{"formula": "MgHfIrIn", "sg": "F-43m", "xc": "PET-OMAD-S (machine-learned potential)", "bulk modulus B [GPa]": 142}
{"formula": "Sc3GaAlN5", "sg": "I4mm, #107", "case": "at the lattice parameters of Sc3InAlN5", "xc": "DFT (PBEsol)", "remark": "without LO-TO splitting", "maximum zone-center phonon frequency (no LO-TO splitting) [cm^-1]": 707}